Computed values

rev-vdW-DF2 predicts that epsilon-zirconium dihydride (space group I4/mmm) has a d<sub>min</sub>(H-H) of 2.201 Å, a closest H-Zr contact of 2.078 Å and a d<sub>min</sub>(Zr-Zr) of 3.325 Å.
ωB97M-V//ωB97X-D3(BJ) predicts that the reactant complex of the gas-phase ligand exchange Pt(CH3)2(cod) + AlH3 → PtH(CH3)(cod) + AlH2(CH3) (singlet; cod: 1,5-cyclooctadiene) (remark: not checked against measurements) has a ΔH(298 K) relative to separated reactants of -70.4 kJ mol⁻¹.
RPBE//rev-vdW-DF2 predicts that the elementary step RhCl(CO)* → RhCl* + CO* on Rh(111) at an I precoverage of 4.0 nm⁻² (lateral cell area: 1.01 nm²) (remark: this method puts whole depositions too far uphill) has an energy of reaction with all species adsorbed separately of 0.16 eV.
HSE gives the lithium–vacancy complex (LiAl–VN) in w-aluminum nitride (minimum-energy configuration at every charge state) (remark: not checked against measurements) a change in charged-state formation energy at E<sub>F</sub> = VBM, q = -1, hydrostatic ΔV/V = -1.5% of 4 meV, a change in charged-state formation energy at E<sub>F</sub> = VBM, q = -1, hydrostatic ΔV/V = +1.5% of -20 meV, an E<sub>form</sub>(ε<sub>biax</sub> = -2%) − E<sub>form</sub>(ε<sub>biax</sub> = 0), (001) plane, q = -1, E<sub>F</sub> = E<sub>V</sub> of 196 meV, an E<sub>form</sub>(ε<sub>biax</sub> = +2%) − E<sub>form</sub>(ε<sub>biax</sub> = 0), (001) plane, q = -1, E<sub>F</sub> = E<sub>V</sub> of -326 meV, a strain-induced shift in formation energy for the lowest-energy defect orientation, uniaxial stress along [100], -1% strain, q = -1, E<sub>F</sub> = E<sub>VBM</sub> of 28 meV and a strain-induced shift in formation energy for the lowest-energy defect orientation, uniaxial stress along [100], +1% strain, q = -1, E<sub>F</sub> = E<sub>VBM</sub> of -63 meV.